Simulation summary

According to HSE06 with spin–orbit coupling, electrons in Ba2V2O7 (C2/m) has a thermopower at 300 K for a doping level of 1e+18 cm⁻³ of -700 μV K⁻¹, a thermopower at 300 K for a doping level of 1e+19 cm⁻³ of -502 μV K⁻¹, a thermopower at 300 K for a doping level of 1e+20 cm⁻³ of -305 μV K⁻¹ and a thermopower at 300 K for a doping level of 1e+21 cm⁻³ of -127 μV K⁻¹.
According to HSE06 with spin–orbit coupling, free carriers (electrons) in Zn2NI (Pnma) has a thermopower at 300 K for a doping level of 1e+18 cm⁻³ of -289 μV K⁻¹, a thermopower at 300 K for a doping level of 1e+19 cm⁻³ of -118 μV K⁻¹ and a thermopower at 300 K for a doping level of 1e+20 cm⁻³ of -31 μV K⁻¹.
At the r²SCAN with spin–orbit coupling level, holes in LiYbBi (Pnma) (remark: The undoped crystal's own electrons and holes change the coefficient by 10 μV/K or more up to 10²¹ per cm³ at 300 K, up to 10²¹ at 600 K and up to 10²¹ at 900 K, and the second set's often at heavier doping and lower temperature too. Those values, of which some even have their sign reversed, hang on the overlap, and on giving electrons and holes the same relaxation time. r2SCAN can close a real gap; The holes are so heavy that they may hop rather than move in bands, which the calculation assumes) shows a thermopower at 300 K for a doping level of 1e+18 cm⁻³ of -71 μV K⁻¹, a thermopower at 300 K for a doping level of 1e+19 cm⁻³ of -72 μV K⁻¹, a thermopower at 300 K for a doping level of 1e+20 cm⁻³ of -73 μV K⁻¹ and a thermopower at 300 K for a doping level of 1e+21 cm⁻³ of -83 μV K⁻¹.
At the HSE06 with spin–orbit coupling level, p-type transport in Zn2Pt3O8 (C2/m) shows a thermopower at 300 K for a doping level of 1e+18 cm⁻³ of 603 μV K⁻¹, a thermopower at 300 K for a doping level of 1e+19 cm⁻³ of 406 μV K⁻¹, a thermopower at 300 K for a doping level of 1e+20 cm⁻³ of 222 μV K⁻¹ and a thermopower at 300 K for a doping level of 1e+21 cm⁻³ of 92 μV K⁻¹.
According to HSE06 with spin–orbit coupling, free carriers (electrons) in BaSr2GaO4F (I4/mcm) has a thermopower at 300 K for a doping level of 1e+18 cm⁻³ of -371 μV K⁻¹, a thermopower at 300 K for a doping level of 1e+19 cm⁻³ of -184 μV K⁻¹ and a thermopower at 300 K for a doping level of 1e+20 cm⁻³ of -54 μV K⁻¹.
According to r²SCAN with spin–orbit coupling, holes in brannerite-type ZnV2O6 (C2/m) has a thermopower at 300 K for a doping level of 1e+18 cm⁻³ of 624 μV K⁻¹, a thermopower at 300 K for a doping level of 1e+19 cm⁻³ of 426 μV K⁻¹, a thermopower at 300 K for a doping level of 1e+20 cm⁻³ of 234 μV K⁻¹ and a thermopower at 300 K for a doping level of 1e+21 cm⁻³ of 82 μV K⁻¹.
According to HSE06 with spin–orbit coupling, free carriers (electrons) in Ta3Ga2 (P4/mbm) has a thermopower at 300 K for a doping level of 1e+18 cm⁻³ of 8 μV K⁻¹, a thermopower at 300 K for a doping level of 1e+19 cm⁻³ of 8 μV K⁻¹, a thermopower at 300 K for a doping level of 1e+20 cm⁻³ of 8 μV K⁻¹ and a thermopower at 300 K for a doping level of 1e+21 cm⁻³ of 9 μV K⁻¹.
According to HSE06 with spin–orbit coupling, p-type transport in Mg3In2Se6 (R3) has a thermopower at 300 K for a doping level of 1e+18 cm⁻³ of 533 μV K⁻¹, a thermopower at 300 K for a doping level of 1e+19 cm⁻³ of 338 μV K⁻¹, a thermopower at 300 K for a doping level of 1e+20 cm⁻³ of 160 μV K⁻¹ and a thermopower at 300 K for a doping level of 1e+21 cm⁻³ of 50 μV K⁻¹.
At the HSE06 with spin–orbit coupling level, free carriers (electrons) in SrZnAs2O7 (P21/c) shows a thermopower at 300 K for a doping level of 1e+18 cm⁻³ of -386 μV K⁻¹, a thermopower at 300 K for a doping level of 1e+19 cm⁻³ of -196 μV K⁻¹ and a thermopower at 300 K for a doping level of 1e+20 cm⁻³ of -61 μV K⁻¹.
According to r²SCAN with spin–orbit coupling, p-type transport in Cd2GeAs4 (Pnma) (remark: The undoped crystal's own electrons and holes change the coefficient by 10 μV/K or more up to 10¹⁸ per cm³ at 600 K and up to 10¹⁹ at 900 K, and the second set's often at heavier doping and lower temperature too. Those values, of which some even have their sign reversed, hang on the gap, and on giving electrons and holes the same relaxation time. r2SCAN usually makes a gap too narrow. HSE06 gives these bands a gap of 0.66 eV) has a thermopower at 300 K for a doping level of 1e+18 cm⁻³ of 419 μV K⁻¹, a thermopower at 300 K for a doping level of 1e+19 cm⁻³ of 226 μV K⁻¹, a thermopower at 300 K for a doping level of 1e+20 cm⁻³ of 77 μV K⁻¹ and a thermopower at 300 K for a doping level of 1e+21 cm⁻³ of 39 μV K⁻¹.
At the HSE06 with spin–orbit coupling level, free carriers (electrons) in BaY2F8 (C2/m) shows a thermopower at 300 K for a doping level of 1e+18 cm⁻³ of -487 μV K⁻¹, a thermopower at 300 K for a doping level of 1e+19 cm⁻³ of -292 μV K⁻¹, a thermopower at 300 K for a doping level of 1e+20 cm⁻³ of -125 μV K⁻¹ and a thermopower at 300 K for a doping level of 1e+21 cm⁻³ of -66 μV K⁻¹.
According to r²SCAN with spin–orbit coupling, p-type transport in ThRh2B2C (I4/mmm) (remark: The undoped crystal's own electrons and holes change the coefficient by 10 μV/K or more up to 10²¹ per cm³ at 300 K, up to 10²¹ at 600 K and up to 10²¹ at 900 K, and the second set's often at heavier doping and lower temperature too. Those values, of which some even have their sign reversed, hang on the overlap, and on giving electrons and holes the same relaxation time. r2SCAN can close a real gap) has a thermopower at 300 K for a doping level of 1e+18 cm⁻³ of 1 μV K⁻¹, a thermopower at 300 K for a doping level of 1e+19 cm⁻³ of 1 μV K⁻¹, a thermopower at 300 K for a doping level of 1e+20 cm⁻³ of 1 μV K⁻¹ and a thermopower at 300 K for a doping level of 1e+21 cm⁻³ of 0 μV K⁻¹.
At the r²SCAN with spin–orbit coupling level, electrons in SrZn2WN4 (I-42m) shows a thermopower at 300 K for a doping level of 1e+18 cm⁻³ of -464 μV K⁻¹, a thermopower at 300 K for a doping level of 1e+19 cm⁻³ of -270 μV K⁻¹, a thermopower at 300 K for a doping level of 1e+20 cm⁻³ of -107 μV K⁻¹ and a thermopower at 300 K for a doping level of 1e+21 cm⁻³ of -43 μV K⁻¹.
According to r²SCAN with spin–orbit coupling, free carriers (electrons) in ScNbSi2O8 (I-4m2) has a thermopower at 300 K for a doping level of 1e+18 cm⁻³ of -706 μV K⁻¹, a thermopower at 300 K for a doping level of 1e+19 cm⁻³ of -508 μV K⁻¹, a thermopower at 300 K for a doping level of 1e+20 cm⁻³ of -312 μV K⁻¹ and a thermopower at 300 K for a doping level of 1e+21 cm⁻³ of -135 μV K⁻¹.
According to r²SCAN with spin–orbit coupling, free carriers (electrons) in titanite-type CaAlTaO5 has a thermopower at 300 K for a doping level of 1e+18 cm⁻³ of -616 μV K⁻¹, a thermopower at 300 K for a doping level of 1e+19 cm⁻³ of -420 μV K⁻¹, a thermopower at 300 K for a doping level of 1e+20 cm⁻³ of -239 μV K⁻¹ and a thermopower at 300 K for a doping level of 1e+21 cm⁻³ of -102 μV K⁻¹.
According to r²SCAN with spin–orbit coupling, free carriers (electrons) in Ba2(C3O3N3)(OCN) (P-1) has a thermopower at 300 K for a doping level of 1e+18 cm⁻³ of -618 μV K⁻¹, a thermopower at 300 K for a doping level of 1e+19 cm⁻³ of -420 μV K⁻¹, a thermopower at 300 K for a doping level of 1e+20 cm⁻³ of -227 μV K⁻¹ and a thermopower at 300 K for a doping level of 1e+21 cm⁻³ of -58 μV K⁻¹.
At the r²SCAN with spin–orbit coupling level, free carriers (electrons) in PtP2O6F2 (P-3) (remark: The electrons are so heavy that they may hop rather than move in bands, which the calculation assumes) shows a thermopower at 300 K for a doping level of 1e+18 cm⁻³ of -834 μV K⁻¹, a thermopower at 300 K for a doping level of 1e+19 cm⁻³ of -636 μV K⁻¹, a thermopower at 300 K for a doping level of 1e+20 cm⁻³ of -437 μV K⁻¹ and a thermopower at 300 K for a doping level of 1e+21 cm⁻³ of -239 μV K⁻¹.
At the r²SCAN with spin–orbit coupling level, p-type transport in tetragonal PdO (remark: The undoped crystal's own electrons and holes change the coefficient by 10 μV/K or more up to 10²¹ per cm³ at 300 K, up to 10²¹ at 600 K and up to 10²¹ at 900 K, and the second set's often at heavier doping and lower temperature too. Those values hang on the overlap, and on giving electrons and holes the same relaxation time. r2SCAN can close a real gap) shows a thermopower at 300 K for a doping level of 1e+18 cm⁻³ of 17 μV K⁻¹, a thermopower at 300 K for a doping level of 1e+19 cm⁻³ of 18 μV K⁻¹, a thermopower at 300 K for a doping level of 1e+20 cm⁻³ of 23 μV K⁻¹ and a thermopower at 300 K for a doping level of 1e+21 cm⁻³ of 47 μV K⁻¹.
According to r²SCAN with spin–orbit coupling, free carriers (electrons) in RbLuS2 (R-3m) has a thermopower at 300 K for a doping level of 1e+18 cm⁻³ of -525 μV K⁻¹, a thermopower at 300 K for a doping level of 1e+19 cm⁻³ of -329 μV K⁻¹, a thermopower at 300 K for a doping level of 1e+20 cm⁻³ of -148 μV K⁻¹ and a thermopower at 300 K for a doping level of 1e+21 cm⁻³ of -40 μV K⁻¹.
According to HSE06 with spin–orbit coupling, electrons in wurtzite AlN (P63mc) has a thermopower at 300 K for a doping level of 1e+18 cm⁻³ of -341 μV K⁻¹, a thermopower at 300 K for a doping level of 1e+19 cm⁻³ of -158 μV K⁻¹ and a thermopower at 300 K for a doping level of 1e+20 cm⁻³ of -43 μV K⁻¹.
According to r²SCAN with spin–orbit coupling, p-type transport in TlIn3F10 (Pmma) (remark: The holes are so heavy that they may hop rather than move in bands, which the calculation assumes) has a thermopower at 300 K for a doping level of 1e+18 cm⁻³ of 754 μV K⁻¹, a thermopower at 300 K for a doping level of 1e+19 cm⁻³ of 556 μV K⁻¹, a thermopower at 300 K for a doping level of 1e+20 cm⁻³ of 358 μV K⁻¹ and a thermopower at 300 K for a doping level of 1e+21 cm⁻³ of 162 μV K⁻¹.
According to HSE06 with spin–orbit coupling, p-type transport in SrZn(CO3)2 (R-3) has a thermopower at 300 K for a doping level of 1e+18 cm⁻³ of 748 μV K⁻¹, a thermopower at 300 K for a doping level of 1e+19 cm⁻³ of 550 μV K⁻¹, a thermopower at 300 K for a doping level of 1e+20 cm⁻³ of 353 μV K⁻¹ and a thermopower at 300 K for a doping level of 1e+21 cm⁻³ of 166 μV K⁻¹.
At the r²SCAN with spin–orbit coupling level, p-type transport in HfTi2Ni3PdAs4 (Pm) (remark: The undoped crystal's own electrons and holes change the coefficient by 10 μV/K or more up to 10²⁰ per cm³ at 300 K, up to 10²¹ at 600 K and up to 10²¹ at 900 K, and the second set's often at heavier doping and lower temperature too. Those values, of which some even have their sign reversed, hang on the overlap, and on giving electrons and holes the same relaxation time. r2SCAN can close a real gap. HSE06 gives these bands no gap) shows a thermopower at 300 K for a doping level of 1e+18 cm⁻³ of -14 μV K⁻¹, a thermopower at 300 K for a doping level of 1e+19 cm⁻³ of -13 μV K⁻¹, a thermopower at 300 K for a doping level of 1e+20 cm⁻³ of 0 μV K⁻¹ and a thermopower at 300 K for a doping level of 1e+21 cm⁻³ of 42 μV K⁻¹.
According to r²SCAN with spin–orbit coupling, free carriers (electrons) in Se2S (C2) has a thermopower at 300 K for a doping level of 1e+18 cm⁻³ of -478 μV K⁻¹, a thermopower at 300 K for a doping level of 1e+19 cm⁻³ of -288 μV K⁻¹, a thermopower at 300 K for a doping level of 1e+20 cm⁻³ of -137 μV K⁻¹ and a thermopower at 300 K for a doping level of 1e+21 cm⁻³ of -58 μV K⁻¹.
According to r²SCAN with spin–orbit coupling, p-type transport in Ca2ZrSi4O12 (P21/m) has a thermopower at 300 K for a doping level of 1e+18 cm⁻³ of 695 μV K⁻¹, a thermopower at 300 K for a doping level of 1e+19 cm⁻³ of 496 μV K⁻¹, a thermopower at 300 K for a doping level of 1e+20 cm⁻³ of 299 μV K⁻¹ and a thermopower at 300 K for a doping level of 1e+21 cm⁻³ of 112 μV K⁻¹.
According to r²SCAN with spin–orbit coupling, p-type transport in Sr2VN3 (Cmce) has a thermopower at 300 K for a doping level of 1e+18 cm⁻³ of 606 μV K⁻¹, a thermopower at 300 K for a doping level of 1e+19 cm⁻³ of 408 μV K⁻¹, a thermopower at 300 K for a doping level of 1e+20 cm⁻³ of 216 μV K⁻¹ and a thermopower at 300 K for a doping level of 1e+21 cm⁻³ of 54 μV K⁻¹.
At the r²SCAN with spin–orbit coupling level, free carriers (electrons) in ilmenite-type ZnSnO3 (R-3) shows a thermopower at 300 K for a doping level of 1e+18 cm⁻³ of -304 μV K⁻¹, a thermopower at 300 K for a doping level of 1e+19 cm⁻³ of -128 μV K⁻¹ and a thermopower at 300 K for a doping level of 1e+20 cm⁻³ of -34 μV K⁻¹.
At the HSE06 with spin–orbit coupling level, free carriers (electrons) in NbSe2Br2 (P-1) shows a thermopower at 300 K for a doping level of 1e+18 cm⁻³ of -610 μV K⁻¹, a thermopower at 300 K for a doping level of 1e+19 cm⁻³ of -412 μV K⁻¹, a thermopower at 300 K for a doping level of 1e+20 cm⁻³ of -220 μV K⁻¹ and a thermopower at 300 K for a doping level of 1e+21 cm⁻³ of -73 μV K⁻¹.
According to r²SCAN with spin–orbit coupling, free carriers (electrons) in Ruddlesden–Popper La2Ag2Ti3O10 has a thermopower at 300 K for a doping level of 1e+18 cm⁻³ of -470 μV K⁻¹, a thermopower at 300 K for a doping level of 1e+19 cm⁻³ of -272 μV K⁻¹, a thermopower at 300 K for a doping level of 1e+20 cm⁻³ of -84 μV K⁻¹ and a thermopower at 300 K for a doping level of 1e+21 cm⁻³ of -41 μV K⁻¹.
At the HSE06 with spin–orbit coupling level, holes in LiLaGe2 (Pnma) shows a thermopower at 300 K for a doping level of 1e+18 cm⁻³ of 5 μV K⁻¹, a thermopower at 300 K for a doping level of 1e+19 cm⁻³ of 5 μV K⁻¹, a thermopower at 300 K for a doping level of 1e+20 cm⁻³ of 5 μV K⁻¹ and a thermopower at 300 K for a doping level of 1e+21 cm⁻³ of 7 μV K⁻¹.
According to r²SCAN with spin–orbit coupling, p-type transport in NaSmTe2 (R-3m) (remark: The undoped crystal's own electrons and holes change the coefficient by 10 μV/K or more up to 10¹⁸ per cm³ at 900 K, and the second set's often at heavier doping and lower temperature too. Those values hang on the gap, and on giving electrons and holes the same relaxation time. r2SCAN usually makes a gap too narrow. In the DFT code and without spin-orbit coupling, HSE06 gives these bands a gap of 1.72 eV) has a thermopower at 300 K for a doping level of 1e+18 cm⁻³ of 413 μV K⁻¹, a thermopower at 300 K for a doping level of 1e+19 cm⁻³ of 229 μV K⁻¹, a thermopower at 300 K for a doping level of 1e+20 cm⁻³ of 111 μV K⁻¹ and a thermopower at 300 K for a doping level of 1e+21 cm⁻³ of 27 μV K⁻¹.
According to HSE06 with spin–orbit coupling, free carriers (electrons) in Ta3SBr7 (Cm) has a thermopower at 300 K for a doping level of 1e+18 cm⁻³ of -664 μV K⁻¹, a thermopower at 300 K for a doping level of 1e+19 cm⁻³ of -466 μV K⁻¹, a thermopower at 300 K for a doping level of 1e+20 cm⁻³ of -275 μV K⁻¹ and a thermopower at 300 K for a doping level of 1e+21 cm⁻³ of -110 μV K⁻¹.